InGaSe2 (space group Imm2), sheet, 1 layer / DFT (LDA) / conduction band minimum below the vacuum level 4.32 eV
Ta4W2Mo3 (space group P-3m1, #164) / DFT-PBEsol / density of states N(E) averaged over approximately E_F ± 0.2 eV 0.544 states/eV per atom
Zr3SiO8 (space group I-42m, #121), neutral Zr vacancy defect (VZr) (8-fold site), 24 atoms/cell / optB86b-vdW (remark: doubtful) / net spin magnetization integrated over the cell 0.401 μB / highest spin moment of any atom 0.162 μB
PtNiCu2 (space group P4mm, #99) / r2SCAN-L / density of states N(E) averaged over approximately E_F ± 0.4 eV 0.940 states/eV per atom
Ba2IrO6 (space group Fm-3m), (110) surface, 8.6 Å film / DFT (r2SCAN) / γ_surf 0.46 J/m²
LuScCl4Br2 (space group C2, #5) / PET-MAD-S 1.6+D3(BJ) (machine-learned potential) / average volume per atom 28.7 Å³/atom
Na2ZnGe2Se6 (space group Fmmm, #69), P substitutional on Se (PSe) (2-fold site), 1/24 substitution / DFT (r2SCAN) / ΔE_sub 1.78 eV
Li2PbF6 (space group R3), neutral F vacancy (site 1 of 2), 36-atom cell, from the pure elements / hybrid DFT (HSE06) / defect formation enthalpy ΔH_f 3.07 eV
RbSbO2 (space group C2/c, #15), neutral Sb vacancy defect (VSb), 32 atoms/cell / DFT (r2SCAN) (remark: doubtful) / calculated maximum gap around the Fermi energy 1.276 eV
(11-20) ScMoC2 surface (space group P6_3/mmc, #194), 4.7-Å-thick slab / r2SCAN+rVV10 / work function φ 3.93 eV
Sc2NbPt9 (space group P4/mmm, #123) / hybrid DFT (HSE06) / density of states N(E) averaged over approximately E_F ± 0.4 eV 0.296 states/eV per atom
Ta2Co3Si (space group P63/mmc), (10-10) surface, 4.2 Å film / DFT (r2SCAN) / ⟨d_NN⟩ 2.407 Å / slab thickness between the outermost nuclei 2.904 Å / closest atom–atom distance 2.316 Å
La2Pd2In (space group P4/mbm), neutral La vacancy, 30-atom cell / DFT (r2SCAN) / density of states N(E) averaged over approximately E_F ± 0.4 eV 0.626 states/eV per atom
(100) Au5Ag2 surface (space group C2/c, #15), 12.8-Å-thick slab / DFT-PBEsol / density of states N(E) averaged over approximately E_F ± 0.2 eV 0.270 states/eV per atom
InGa3Al2N6 (space group P31m), (10-10) surface, 9.6 Å film / DFT (r2SCAN) / calculated bandgap energy 2.29 eV
BaSrPdAl (space group R3m), (11-20) surface, 4.4 Å film / HSE03 (remark: doubtful) / density of states N(E) averaged over approximately E_F ± 0.2 eV 0.743 states/eV per atom